Calculated properties

* clean TiN(100), RuO4 adsorbed on a full inhibitor layer of methanethiol (bound by MeSH → CH3S* + ½ H2; 6.2 per nm²), 1.78 nm² cell, gas at 10 Pa: transition-state theory on rev-vdW-DF2//r2SCAN+rVV10 (remark: not checked against measurements; with estimated vibrations) log10 of the equilibrium fractional coverage by the intact molecule, ignoring reactions (250 °C) -0.2
* clean tungsten (110) surface, HfCl4 adsorbed on a full inhibitor layer of butylsilane (bound by SiH3(nBu) → SiC4H11* + ½ H2; 4.7 per nm²), less one molecule per cell,, 1.48 nm² cell, gas at 10 Pa: transition-state theory on rev-vdW-DF2//r2SCAN+rVV10 (remark: not checked against measurements; the reference layer relaxed to a lower form; with estimated vibrations) log10 of the equilibrium fractional coverage by the intact molecule, ignoring reactions (250 °C) -8.0
* amorphous HfO2 surface with 6.7 OH per nm², after ligand-exchange chemisorption O-H* + Ru(dmpd)2 → O-Ru(dmpd)* + Hdmpd, H2 adsorbed, 1.19 nm² cell, gas at 10 Pa: transition-state theory on optB88-vdW//r2SCAN+rVV10 (remark: not checked against measurements; one patch of a glass that a learned potential made; the precursor's own reaction is doubtful) log10 of the equilibrium fractional coverage by the intact molecule, ignoring reactions (250 °C) -8.4
* amorphous SiO2 with 4.1×10¹⁴ OH/cm², H2O adsorbed on a full inhibitor layer of CF3COOH (bound by CF3COOH + OH* → C2O2F3* + H2O; 3.4 per nm²), 1.45 nm² cell, gas at 10 Pa: transition-state theory on r2SCAN+rVV10 (remark: this method missed its lab check on layers' densities and losses; one patch of a glass that a learned potential made; the slab has a lower form) log10 of the equilibrium fractional coverage by the intact molecule, ignoring reactions (250 °C) -6.3
* bare Ru(0001), RuO4 adsorbed on a full inhibitor layer of diethyl sulfide (bound by Et2S → C2H5S* + C2H5*; 2.5 per nm²), less one molecule per cell,, 1.57 nm² cell, gas at 10 Pa: transition-state theory on r2SCAN+rVV10 (remark: not checked against measurements; a structure isn't fully relaxed; with estimated vibrations) log10 of the equilibrium fractional coverage by the intact molecule, ignoring reactions (250 °C) 0.0
* clean copper (111) surface, H2O adsorbed on a full inhibitor layer of butanoic acid (bound by nPrCOOH → C4H7O2* + ½ H2; 6.1 per nm²), 1.48 nm² cell, gas at 10 Pa: transition-state theory on r2SCAN+rVV10 (remark: this method missed its lab check on layers' densities and losses; includes a rearrangement of the surface; may be too slow, as its settled product isn't used) log10 of the equilibrium fractional coverage by the intact molecule, ignoring reactions (250 °C) -5.4